PBE+D3 gives Ga substituting for Zn in Mg2Zn2S3Te (Amm2) (1 in 8) (remark: doubtful: it includes the strain energy of another functional's geometry) a substitutional energy of 1.01 eV.

GGA-PBEsol predicts that Se replacing Br in a sheet of LiO₄Br (1 out of 4) (remark: doubtful) has a substitutional energy of -2.42 eV.

GGA-PBE gives H replacing N in rock-salt HfN (1 out of 16) a substitutional energy of 2.76 eV.

GGA-PBE predicts that Sn replacing Sb (site 2 of 2) in a sheet of GeSb₂SeTe₃ (at an equibiaxial in-plane strain of +1%, 1 of every 8 replaced) (remark: doubtful: it includes the strain energy of another functional's geometry) has a substitutional energy of -0.20 eV.

LDA gives In replacing Si in orthorhombic SiS₂ (1 out of 16) (remark: doubtful: it includes the strain energy of another functional's geometry) a substitutional energy of 2.02 eV.

GGA-PBE gives Mn substituting for Ti in Hf2TiCN2 (P-3m1) (1 in 4) (remark: doubtful) a substitutional energy of 3.44 eV.

GGA-PBEsol predicts that P replacing C (next to 6 Nb) in ZrNb₃C₄ (No. 166) (1 out of 16) has a substitutional energy of 0.94 eV.

PET-OMAD-S (machine-learned potential) predicts that Al substituting for Si (next to 3 Li and 4 Si) in Li2ZnSi3 (Cm) (1 in 12) has a substitutional energy of -0.18 eV.

GGA-PBE predicts that Si replacing Sb in In₄PAs₂Sb (No. 160) (1 out of 4) (remark: doubtful: it includes the strain energy of another functional's geometry) has a substitutional energy of 0.78 eV.

PET-OMAD-S (machine-learned potential) predicts that Si replacing Al (next to 6 Al and 6 Ta) in Ta₃Al₅ (No. 123) (1 out of 20) has a substitutional energy of 0.09 eV.

LDA predicts that Fe substituting for Co in NiCoO2 (R-3m) (1 in 7) (remark: doubtful: it includes the strain energy of another functional's geometry) has a substitutional energy of -0.27 eV.

MS2 predicts that S replacing N in Ge₂SiN₄ (No. 122) (1 out of 16) (remark: doubtful: it includes the strain energy of another functional's geometry) has a substitutional energy of 3.18 eV.

PW91 predicts that Bi replacing Ge (next to 4 Ge) in Ge₂Si (No. 74) (1 out of 20) (remark: doubtful: it includes the strain energy of another functional's geometry) has a substitutional energy of 1.37 eV.

GGA-PBEsol predicts that Pb replacing In in zinc-blende InSb (1 out of 16) (remark: doubtful) has a substitutional energy of 0.74 eV.

SCAN predicts that W substituting for Ta (site 1 of 2) in YLuTa2O8 (C2) (1 in 4) (remark: doubtful: it includes the strain energy of another functional's geometry) has a substitutional energy of 3.82 eV.

SevenNet-0 (machine-learned potential) predicts that O substituting for N (site 2 of 3) in Hf3CN2 (P2/m) (1 in 8) has a substitutional energy of -1.12 eV.

GGA-PBEsol predicts that vanadium replacing Zr in HfZrTiN₃ (No. 156) (1 out of 4) has a substitutional energy of 1.84 eV.

MACE-MPA-0+D3(BJ) (machine-learned potential) gives Zn replacing Al in Ga₃AlP₂As₂ (No. 1) (1 out of 4) a substitutional energy of 0.72 eV.

GGA-PBE predicts that Sn replacing Ga in InGaAsSb (No. 160) (1 out of 7) (remark: doubtful: it includes the strain energy of another functional's geometry) has a substitutional energy of 0.44 eV.

SevenNet-0 (machine-learned potential) gives In replacing Si (next to 1 Co and 3 Ni) in Co₂NiSi₆ (No. 164) (1 out of 24) a substitutional energy of 0.93 eV.

MACE-MPA-0 (machine-learned potential) gives Pt replacing Pd in C15 Laves phase BaPd₂ (1 out of 16) a substitutional energy of -0.31 eV.

vdW-DF predicts that Hf at a substitutional site in Sc (No. 225) (1 out of 27) (remark: doubtful: it includes the strain energy of another functional's geometry) has a substitutional energy of 0.08 eV.

GGA-PBE predicts that Se replacing P in LaIrP (No. 109) (1 out of 10) (remark: doubtful: it includes the strain energy of another functional's geometry) has a substitutional energy of 0.28 eV.

PET-OMat-S (machine-learned potential) predicts that Li replacing Au in CaAu₂Cd (No. 225) (1 out of 16) has a substitutional energy of 0.43 eV.

PET-OMat-S (machine-learned potential) gives Cr replacing Fe in ScFeGe (No. 157) (1 out of 9) a substitutional energy of 0.48 eV.

GGA-PBE gives B substituting for C in HfTiCSi (Pmc21) (1 in 8) a substitutional energy of -1.33 eV.

PBE+D3(BJ) predicts that Zn replacing Al (site 2 of 2) in InGaAl₂N₄ (No. 82) (1 out of 8) (remark: doubtful: it includes the strain energy of another functional's geometry) has a substitutional energy of 4.40 eV.

PBE+D3(BJ) gives O replacing Cl (next to 3 Mo) in WMoP₂Cl₂ (No. 156) (1 out of 8) a substitutional energy of -1.39 eV.

r²SCAN gives Sc replacing Y in YRu₃AlSi (No. 187) (1 out of 6) (remark: doubtful: it includes the strain energy of another functional's geometry) a substitutional energy of 0.70 eV.

PET-OMat-S (machine-learned potential) predicts that Si replacing Al (site 2 of 3) in GaAlN₂ (No. 8) (1 out of 9) has a substitutional energy of 1.01 eV.

PET-OMAD-S (machine-learned potential) predicts that Pb replacing In in AuInGa (No. 216) (1 out of 8) has a substitutional energy of 0.56 eV.

PET-OMat-S (machine-learned potential) predicts that Nb replacing Zr in HfZr₂N₃ (No. 164) (1 out of 8) has a substitutional energy of 1.65 eV.